Calculated properties

crystal, case, functional, remark, isotropic ¹¹⁵In hyperfine coupling [MHz], principal ¹¹⁵In hyperfine value (smallest in size) [MHz], principal ¹¹⁵In hyperfine value (middle in size) [MHz], principal ¹¹⁵In hyperfine value (largest in size) [MHz]
"InGaZnO₄ (amorphous, low density, 5.53 g/cm³)", "In atom (neighbours O at 2.05, 2.06, 2.19, 2.26, 2.30 and 2.52 Å; nearest metal In at 3.10 Å; 4.59 Å from the defect) at an O vacancy (charge +1; the missing O was bonded to 2 In and 1 Ga; nearest metals In at 1.9 Å, In at 2.2 Å, Ga at 2.9 Å, Ga at 3.2 Å and Zn at 3.2 Å)", r²SCAN, not checked against measurements; a learned potential made the glass; this method's Ga and In couplings were 30 to 70% too small in two measured radicals; the isotropic part lacks core polarization; this form is never the stable one in HSE06, 33.1, 32.6, 33.0, 33.7